According to r2SCAN+rVV10//rev-vdW-DF2, the ring-opening step cyclo[CCCHCHCHCH]* -> CHCHCHCHCC* on the Mo(111) surface (remark: not checked against measurements) has an energy of reaction with all species adsorbed separately of -0.32 eV.
At the rev-vdW-DF2 level, the reaction Ru(CH3)Cp(CO)2* + H* → Ru(CH3)(CO)2* + CpH* on Ru(0001) (remark: this method puts whole depositions too far uphill) shows an energy of reaction with all species adsorbed separately of -0.30 eV.